Simulation summary

When (0001)-oriented α-quartz SiO₂ taken from a bare surface of siloxane bridges to a loading of 1.4 adsorbed HBr per nm² (1.44 nm² cell) is calculated with RPBE//r2SCAN+rVV10 (remark: a rebuilt layer, which a real surface needn't reach), the vacuum level shift relative to the unmodified surface, referenced to the electrostatic potential deep in the slab is -0.26 eV.
We ran r2SCAN+rVV10 on fluorinated monoclinic ZrO₂(001), with 7.5 bridging F per nm², after adsorbing 5.6 HF per nm² (1.07 nm² cell) (remark: a rebuilt layer, which a real surface needn't reach) and found that its vacuum level shift relative to the unmodified surface, referenced to the electrostatic potential deep in the slab is -0.05 eV.